According to HISS, Mg4STeSe2 (Amm2) has a bulk modulus K of 49 GPa.
At the HSE06 level, tetragonal AuSbO4 (I-4, no. 82) shows a theoretical lowest direct bandgap of 3.848 eV.
According to MACE-MPA-0 (machine-learned potential), BaCaSr4In2O2 (I4/mmm) (remark: without LO-TO splitting) has a highest optical phonon frequency at Γ of 253 1/cm.
According to PBEsol, monoclinic Ca2SnF8 (C2/m, no. 12) (shear strain of +0.75% between the [010] and [001] directions) has a minimum optical phonon frequency ω_min at the Γ point (imaginary modes negative) of 102.0 1/cm, an average electronic part of the relative permittivity of 2.299 and a direction-averaged n(0) of 1.516.
At the r²SCAN level, Cs2SF4Cl2 (I4/m) shows a density ρ of 2.936 g cm⁻³, an average nearest-neighbour interatomic distance of 2.221 Å, an a-axis lattice constant of 7.204 Å, a cell length c of 9.696 Å and an average distance from the S site to its 4 nearest neighbors of 1.823 Å.
According to r²SCAN, monoclinic Sr2MgPbS4 (P2/m, no. 10) (remark: without LO-TO splitting) has a highest optical phonon frequency at Γ of 279 1/cm.
According to MACE-MPA-0+D3(BJ) (machine-learned potential), GeCu2O4 (C2/c) has a volume per atom of 11 Å3/atom.
At the r²SCAN level, LiCaRuGa3 (R3m) (+0.75% biaxial strain in the (0001) plane) shows an a-axis lattice constant of 5.484 Å, a cell length c of 12.23 Å, a density ρ of 5.586 g cm⁻³, an average nearest-neighbour interatomic distance of 2.699 Å, a shortest Ca nearest-neighbour distance of 3.042 Å and a longest center-to-vertex distance in the Ca coordination polyhedron of 3.285 Å.
According to r²SCAN, tetragonal LaRh2P2 (I4/mmm, no. 139) has a minimum optical phonon frequency ω_min at the Γ point (imaginary modes negative) of 78.41 1/cm.
According to SCAN, hexagonal Hf2Zr3TiN6 (P-62m, no. 189) has a ΔHf of -1.9 eV/atom.
According to PET-OMat-S (machine-learned potential), hexagonal Sn2CGe (P63mc, no. 186) has a minimum optical phonon frequency ω_min at the Γ point (imaginary modes negative) of 34.76 1/cm.
At the HSE06 level, Cu2CdSnS2Se2 (C2) (+1.5% biaxial strain in the (001) plane, other dimensions held) shows a theoretical lowest direct bandgap of 0.876 eV, a strain energy per atom of 4.315 meV atom⁻¹ and a direction-averaged in-plane stress σip (positive for tension) of 1.933 GPa.
At the HSE06 level, K2ThSnS4 (P2/m) shows an average distance from the K site to its 6 nearest neighbors of 3.249 Å.
According to HSE06, monoclinic BaAgSi2P3 (P21/m, no. 11) has a theoretical VBM–CBM gap of 1.5 eV.
At the r²SCAN+D4 level, monoclinic InBiSb2O6 (Pc, no. 7) shows an average electronic part of the relative permittivity of 4.490 and a direction-averaged n(0) of 2.119.
At the LDA level, Cd2HgSeTe2 (Imm2) shows a ΔHf of -0.3 eV/atom.